DFT results

YScGa (space group P4/nmm), (100) surface plane, 12.7 Å film | PET-MAD-S 1.6 (machine-learned potential) | E_surf: 1.29 J m⁻²
IrAu8 (space group I4/mmm), (110) surface plane, 18.2 Å film | BEEF-vdW (remark: doubtful: it includes the strain energy of another functional's geometry) | E_surf: 0.88 J m⁻²
TiMnFePt (space group F-43m), (110) surface, 8.5 Å film | PET-OMat-S (machine-learned potential) | E_surf: 1.91 J m⁻²
Ba2AuO2Br (space group R-3m), (11-20) surface plane, 8.6 Å film | r²SCAN+D4 | E_surf: 0.57 J m⁻²
TaCo (space group Cmcm), (110) surface, 12.7 Å film | WC (remark: doubtful: it includes the strain energy of another functional's geometry) | E_surf: 3.06 J m⁻²
Ti5Zn4Al (space group P4/mmm), (101) surface plane, 8.3 Å film | DFT-PBEsol | E_surf: 2.19 J m⁻²
Ta2WMo (space group P4/mmm), (110) surface, 6.8 Å film | BEEF-vdW (remark: doubtful: it includes the strain energy of another functional's geometry) | E_surf: 3.01 J m⁻²
Au3Ag2In (space group Pmmn), (100) surface plane, 9.6 Å film | PET-MAD-S 1.6 (machine-learned potential) | E_surf: 0.76 J m⁻²